Computed values

amorphous 3:2:1 indium-gallium-zinc oxide, H atom (of a hydroxyl; nearest O at 0.992 and 1.65 Å; its O has Zn at 2.01 Å (which has 4 O), Ga at 2.03 Å (5 O), Zn at 2.12 Å (4 O)) at interstitial H (charge +1; as a hydroxyl; nearest metals Ga at 2.4 Å, Zn at 2.4 Å, Zn at 2.6 Å, In at 2.6 Å and In at 2.7 Å) | LAK on r2SCAN geometries (remark: such values missed their lab check, which had only other elements; a learned potential made the glass) | quadrupole coupling C_Q of ²H: 0.201 MHz | field-gradient asymmetry η: 0.06
amorphous Ga-Zn mixed oxide with a molar Ga-to-Zn ratio of 1:2, H atom (neighbours Zn at 1.75 Å (which has 3 O), Zn at 1.79 Å (3 O), Zn at 1.90 Å (4 O); nearest O at 2.54 and 2.55 Å) at interstitial H (charge -1; as H on metal; nearest metals Zn at 1.7 Å, Zn at 1.8 Å, Zn at 1.9 Å, Zn at 2.6 Å and Zn at 3.3 Å) | HSE06 on r2SCAN geometries (remark: such values missed their lab check, which had only other elements; a learned potential made the glass; usually not the lowest form at this charge) | quadrupole coupling C_Q of ²H: -0.042 MHz | field-gradient asymmetry η: 0.52